r2SCAN run on GaAuYCa [P4mm, no. 99], recoil-free γ-ray resonance absorption by gold-197 finished: Au quadrupole splitting = -0.36 mm/s, EFG tensor eigenvalue Vzz for Au = -3.38 ×10²¹ V/m², quadrupole asymmetry parameter for gold = 0.00